Calculated properties

r2SCAN gives a neutral Zn-on-vanadium antisite defect in zinc vanadium oxide ZnV2O6 [C2] (36-atom cell) a net spin moment of the cell of 1 μB and a largest spin moment on one atom of 0.787 μB.
PBEsol predicts that the (001) face of titanium niobium nitride Ti2NbN3 [I4/mmm] (19.2 Å film) has a surface energy of 1.6 J/m².